First-principles data

Compound, Symmetry, Case, Theory, Remark, Result
titanium silicide Ti5Si3, No. 193, Ar hopping between interstitial positions, PBEsol on rescaled r2SCAN geometries, not checked against measurements, activation barrier for 3D migration neglecting zero-point vibrational energy 5.82 eV; migration energy E_m for three-dimensional diffusion including r2SCAN ZPE 5.82 eV
"MoSi2(10-11) surface reaction SiBr3CH3* → SiBr2CH3* + Br* (hexagonal crystal structure, Si-terminated slab)", -, -, harmonic transition-state theory on RPBE//rev-vdW-DF2, the surface itself rearranges, "log₁₀(k_−1/s⁻¹), reverse step, per site with θ = 1 for each reacting adsorbate, T = 300 °C -1.1; log10 of the reactive sticking probability at 300 °C -16.5"
clean Mo(110), -, "Si atom (bonded to C and 3 Cl) of intact adsorbed SiMeCl3, adsorption density 0.89 nm⁻²", RPBE ΔSCF on r2SCAN+rVV10 geometries, "not checked against measurements; at best metastable, as a reacted form is lower", "core-level Si 2p3/2 binding-energy shift (relative to Si bonded to C and 3 Cl in gaseous SiMeCl3, after adding the adsorbate-free surface's work function) -1.70 eV"
monoclinic Ga2O3, -, "defect pair of Cl incorporated on the O sublattice and N incorporated on the O sublattice, charge +1, spin 1/2, on the O site with 3 Ga at a mean 1.91 Å and the O site with 3 Ga at a mean 1.87 Å, about C1 symmetry, nucleus: N with 3 Ga at 1.89 to 1.93 Å, part of the defect and with the most spin", PBEsol on HSE06 geometries, -, isotropic ¹⁴N hfcc 25.5 MHz; ¹⁴N anisotropic hyperfine constant b (A∥ = a + 2b) 37.3 MHz; C_Q(¹⁴N) 3.41 MHz; spin-up minus spin-down electron count in the atom's Voronoi cell 0.798 electrons
a-Ga-Zn-O (cation ratio Ga:Zn = 1:1), -, "Ga atom (bonded to 4 O; 3.86 Å from the defect) at interstitial H (charge -1; as H on metal; nearest metals Zn at 1.6 Å, Zn at 1.6 Å, Ga at 2.7 Å, Ga at 3.0 Å and Ga at 3.4 Å)", HSE06 on r2SCAN geometries, such values missed their lab check; a learned potential made the glass; usually not the lowest form at this charge; includes a lasting rearrangement of the glass, ⁷¹Ga quadrupolar coupling constant C_Q 8.4 MHz
"orthorhombic Hf0.5Zr0.5O2 thin film between (111)-oriented TiN electrodes, with 5.6 additional oxygen atoms per square nanometer", -, O atom (bonded to 2 Hf at 2.10 to 2.29 Å and 3 Ti at 2.14 to 2.40 Å; 3.3 Å from the defect's centre; 1.5 Å outside the electrode's outer plane that the polarization points towards) at F on O's site (3.8 Å into the orthorhombic Hf0.5Zr0.5O2 from the electrode's outer plane that the polarization points towards) in a stack, r2SCAN ΔSCF, atoms' shifts narrowly missed their lab check; one small model of the interface; the oxide has a head-to-head domain wall, ΔE_B(O 1s) relative to the same atom in the defect-free system 0.06 eV
amorphous In-Zn oxide (In:Zn = 5:1), -, "In atom (bonded to 6 O at 2.16 to 2.32 Å), defect-free, quenched sample 7", HSE06 on r2SCAN geometries, "such values missed their lab check, which had only other elements; a learned potential made the glass", ¹¹⁵In NQCC (C_Q) -142 MHz
third transition state in the aqueous cleavage of the Ge-Ge bond of Ge(GeH3)(OH)2-GeH3 (a cluster model of germanium) by F⁻, -, "4 further explicit waters, etchant at 1 mol/L, associative path; at this point: H transfer", B3LYP-D4/C-PCM, -, germanium–germanium separation along the bond to the leaving group 4.130 Å; imaginary frequency magnitude 1409 cm^-1
Mo diffusion along the (20-21)[1-210] symmetric tilt grain boundary in hcp Ru, -, -, GGA-PBEsol, the same calculation in r2SCAN missed its lab check, "relative energy of substitutional Mo, referenced to the most stable Mo state there 0.00 eV; energy of the Mo_Ru–v_Ru pair above the most favourable Mo configuration there 1.81 eV"
the reaction Co(Me-amd)2(g) + 2 SiH3N(CH3)2(g) → CoSi2(s) + 2 CH3CHNCH3(g) + 2 CH3NCH2(g) + 2 HCN(g) + 5 H2(g), -, "Me-amd: N,N'-dimethylacetamidinate", r2SCAN+rVV10//rev-vdW-DF2, "this method missed its lab check, putting depositions too far uphill", "reaction energy (electronic) 4.79 eV; reaction free energy ΔG(T = 200 °C, p_i = 1 bar for each gas) -1.12 eV; reaction free energy ΔG(T = 300 °C, p_i = 1 bar for each gas) -2.15 eV; reaction free energy ΔG(T = 400 °C, p_i = 1 bar for each gas) -3.19 eV"
otherwise Cl-covered Ge(001) with a (2×1) reconstruction, -, "reaction SiCl4(g) → SiCl3* + Cl* (dissociative adsorption) at the two atoms of one dimer (bare Ge and bare Ge), in-plane supercell area 2.56 nm²", r2SCAN+rVV10, -, transition-state interatomic distance of the Si–Ge bond made in the reaction 2.96 Å; transition-state interatomic distance of the Cl–Ge bond made in the reaction 2.39 Å; transition-state interatomic distance of the Si–Cl bond broken in the reaction 2.28 Å; lower-bound estimate of the transition structure's imaginary frequency 105 cm^-1
a-Ga-Zn-O (cation ratio Ga:Zn = 5:1), -, "Ga atom (bonded to 5 O; 2.90 Å from the defect) at interstitial H (charge -1; as a hydroxyl; nearest metals Ga at 2.4 Å, Ga at 2.5 Å, Zn at 2.8 Å, Ga at 2.9 Å and Ga at 3.0 Å)", LAK on r2SCAN geometries, such values missed their lab check; a learned potential made the glass; metals trap two of the electrons; includes a lasting rearrangement of the glass, ⁷¹Ga quadrupolar coupling constant C_Q 23.1 MHz
a-In-Ga-O (cation ratio In:Ga = 3:1), -, "O atom (bonded to 1 In and 2 Ga at 1.84 to 2.12 Å), pristine, quenched model 5", HSE06 on r2SCAN geometries, such values missed their lab check; a learned potential made the glass, ¹⁷O quadrupolar coupling constant C_Q 5.62 MHz
monoclinic As2Se3, -, "Ca incorporated on the As sublattice, 4e position, CN = 3 (Se), average neighbour distance 2.42 Å", DD-RSH-CAM, this method missed its lab check, lowest stable defect charge state -1 e
rutile SnO2, -, "Ni incorporated on the Sn sublattice, net magnetization 3 μB (q = -1), 2 μB (q = -2)", DD-r2SCAN, the spin is unsure; such values missed their lab check, full width at half maximum of the emission band at 0 K for electron capture at charge -1 0.54 eV; photoluminescence linewidth at 0 K for recombination of a valence-band hole with the defect in charge state -2 0.54 eV
clean (10-10) surface of GaN, -, "C atom (in C3H7O; bonded to 3 H and C; C-C 1.53 Å) of reacted iPrOH (split into C3H7O (on Ga) and H (on N)), adsorption density 1.01 nm⁻²", PBEsol ΔSCF on r2SCAN+rVV10 geometries, not checked against measurements; other products may be lower, "core-level C 1s binding-energy shift relative to C bonded to 3 H and C in gaseous iPrOH, a mean over 2 such atoms -1.37 eV"
"amorphous multicomponent oxide with In, Ga and Zn cations in a mole ratio of 2:3:1", -, "Zn atom (neighbours O at 1.96, 1.99, 2.04 and 2.18 Å; nearest metal Ga at 2.85 Å; 5.02 Å from the defect) at an O vacancy (charge +1; the missing O was bonded to 1 In and 2 Ga; nearest metals In at 1.4 Å, Ga at 2.0 Å, Ga at 2.4 Å, In at 3.3 Å and Zn at 3.5 Å)", LAK on r2SCAN geometries, a learned potential made the glass; this form is never the stable one in HSE06, atomic s spin population ρ_s in the PAW sphere 0.001 electrons; p contribution to the atom's net spin in its projector augmented-wave (PAW) sphere 0.001 electrons; d-orbital spin population in the atom's PAW sphere 0.001 electrons
rearranged configuration of a-Si3N4 with surface NH2 and NH after HF adsorption at 1.7 molecules/nm², -, 1.16 nm² slab cell, r2SCAN+rVV10, "a rebuilt layer, which a real surface needn't reach; one patch of a glass that a learned potential made; the starting surface has a lower form", "q_N from Bader analysis before modification, averaged over surface N that will bond to 1 added H -2.18 e; average Bader charge on surface N atoms with 1 added H, after surface modification -1.84 e"
SiH3CH3(ads) on Si-terminated t-WSi2(112) (O precoverage = 12.9 nm⁻²), -, slab cell with a surface area of 1.24 nm², r2SCAN+rVV10//rev-vdW-DF2, the same calculation in rev-vdW-DF2 missed its lab check on clean surfaces; the surface itself rearranges; may include a further rebuilding of the surface, adsorbate binding energy (negative = attractive) -0.64 eV
single rhenium atom on the (111) face of silver, -, -, RPBE, the same calculation in r2SCAN+rVV10 missed its lab check on barriers, adatom migration barrier for hopping in the most favorable direction 0.047 eV
clean (110) surface of InP, -, "adsorbed product of the step N2H4 → NHNH2* + H* (N2H4 dissociates at a bond to H), adsorption density 0.68 nm⁻²", r2SCAN on r2SCAN+rVV10 geometries, the product may have lower forms, change in vacuum level on adsorption (after minus before) -0.31 eV
titanium aluminum nitride Ti2AlN, No. 194, Pd incorporated on the Ti sublattice, PBEsol on r2SCAN geometries, not checked against measurements, heat of solution of palladium (references: bulk Pd and bulk Ti) 2.18 eV
clean (100) surface of TiN, -, "surface N atom (bonded to 5 Ti, and to Si of the adsorbate; 0.1 Å above the adsorbate-free surface's top heavy atom) beside intact adsorbed SiF2, adsorption density 0.86 nm⁻²", PBEsol ΔSCF on r2SCAN+rVV10 geometries, "its lab check passed, but had no case like this", "N 1s binding energy (referenced to the Fermi level, calibrated to one measured line) 397.46 eV; E_B(N 1s) − E_B(substrate N 1s) 0.02 eV"
ordered Hf0.5Zr0.5O2, No. 7, "defect pair of F incorporated on the O sublattice and Sc incorporated on the Hf sublattice, polar orthorhombic phase, Hf and Zr in alternate (001) planes, charge -1, spin 1/2, on the O site with 2 Hf and 1 Zr at a mean 2.11 Å, about C1 symmetry, nucleus: Sc with 6 O at 2.11 to 2.34 Å and 1 F at 2.13 Å, part of the defect, 3.97 Å from the atom with the most spin", DD-PBE0 on HSE06 geometries, not checked against measurements, nuclear quadrupole coupling constant of ⁴⁵Sc 12.7 MHz
a-In-Ga-O (cation ratio In:Ga = 1:1), -, "Ga atom (bonded to 5 O; to 4 O without the defect; 3.79 Å from the defect) at an O vacancy with one H 3.3 Å away (charge -1; as H on metal; the missing O was bonded to 1 In and 2 Ga; the metals nearest to the vacant site are In at 1.5 Å, Ga at 1.7 Å, Ga at 2.7 Å, Ga at 3.5 Å and In at 3.7 Å)", r²SCAN, "not checked against measurements; a learned potential made the glass; metals trap two of the electrons, and in HSE06 such forms are almost never as stable as charge +1; without the cell's charged background, about 0.2 eV higher per unit of positive charge; with the core hole its sign may differ", "Ga 1s XPS binding energy shift (initial-state approximation) referenced to the mean of all Ga sites in the defect-free film -0.17 eV; Ga 1s binding energy shift without final-state effects, relative to the same atom in the absence of the defect -0.18 eV"
"hydroxylated α-Al2O3(0001), with 15.3 bridging OH per nm²", -, "C atom (in a molecule with no bond to the surface; bonded to H, 2 C and Ru; one of 5 alike) of intact adsorbed (2,4-dimethylpentadienyl)(ethylcyclopentadienyl)ruthenium, coverage 0.73 per nm²", r2SCAN+rVV10, -, C-H bond distance 1.08 Å; d(C–C) 1.43 Å; C-Ru bond distance 2.19 Å; vertical distance above the highest heavy atom of the adsorbate-free surface 4.5 Å
bare (001) surface of monoclinic HfO2, -, "F atom (in C4F4; bonded to C; F-C 1.30 Å) of reacted hexafluorobutadiene (split into C4F4 (on Hf and O) and 2 × F (on Hf)), adsorption density 0.95 nm⁻²", HSE06 ΔSCF on r2SCAN+rVV10 geometries, "not checked against measurements; the surface is metastable, as it has a lower form; other products may be lower", "F 1s core-level shift vs. gas-phase C4F6 (F bonded to C, F–C bond length 1.31 Å) -0.71 eV"
gaseous HfCpBr, -, name: bromo(cyclopentadienyl)hafnium, G0W0@ωB97X-D3(BJ)//ωB97X-D3(BJ), not checked against measurements; a ground state's spin is unsure; spin-contaminated, "binding energy of occupied level 7 counted down from the HOMO, degenerate levels counted once 14.4 eV; binding energy of occupied level 8 counted down from the HOMO, degenerate levels counted once 18.1 eV; binding energy of occupied level 9 counted down from the HOMO, degenerate levels counted once 18.6 eV; binding energy of occupied level 10 counted down from the HOMO, degenerate levels counted once 22.9 eV; binding energy of occupied level 11 counted down from the HOMO, degenerate levels counted once 23.1 eV; binding energy of occupied level 12 counted down from the HOMO, degenerate levels counted once 27.6 eV"
a-In-Zn-O (cation ratio In:Zn = 2:1), -, "O atom (bonded to 3 In at 2.00 to 2.11 Å), pristine, quenched model 7", r²SCAN, such values missed their lab check; a learned potential made the glass, ¹⁷O quadrupolar coupling constant C_Q 4.61 MHz; η_Q 0.70
Ta(NMe2)5 adsorbed on α-cristobalite SiO2(101) with 4.9 F per nm², -, "adsorbed as the whole molecule, 0.61 per square nanometre", r2SCAN+rVV10, not checked against measurements, "electronic adsorption energy ΔE_ads, exothermic negative -0.69 eV"
nickel silicide NiSi2, No. 225, "additional atom of platinum, on a Ni site, having kicked out the Ni atom", r²SCAN, -, q_Bader(Pt) -2.17 e; atomic magnetic moment of platinum 0 μB; defect relaxation volume 15.9 Å^3; minimum Pt-Si distance 2.44 Å; minimum Pt-Ni distance 2.82 Å
wurtzite Al0.75Sc0.25N with Si on 8.33% of the cation sites and C on 8.33% of the anion sites, -, "stress-free, one quasi-random Al32Sc12Si4C4N44 cell, uniform polarization reversal through the layered hexagonal structure", r2SCAN+rVV10, not checked against measurements, "activation barrier for ferroelectric switching 172.2 meV per formula unit; energy offset of the reversed-polarization state from the starting state, without dopant migration 46.2 meV per formula unit; P_s = ΔP/2 along the c axis 118.2 μC/cm2"